DFT results

ωB97M-V//r2SCAN+rVV10 run on α-quartz SiO2(10-10) with 7.6 vicinal silanols per nm², reaction O-H* + HfCl4 → O-HfCl3* + HCl (first ligand exchange), slab model with a 1.31 nm² lateral cell (remark: not checked against measurements) finished: adsorption energy before reaction (negative if bound) = -1.06 eV, reaction energy (from the separated reactants to the separated products) = -0.51 eV, reaction energy (from the separated reactants to the separated products, at the best site found) = -0.69 eV, reaction energy (from the separated reactants to the adsorbed products, before desorption) = -0.38 eV, desorption energy of the gaseous product = -0.13 eV
r2SCAN+rVV10 run on Si(111) with one H bonded to every outermost Si atom, etch step H2O2(g) → H2O (near the surface, with no covalent bond to it) + O (on its neighbour Si and the site's own Si), with the surface's Si-Si (the named bond) parted (the first reaction of H2O2 near the Si-Si back bond of (*Si)3SiH), periodic surface cell, 1.15 nm² in area (remark: not checked against measurements) finished: adsorption energy before reaction (negative if bound) = -0.20 eV, reaction energy (from the separated reactants to the product) = -4.57 eV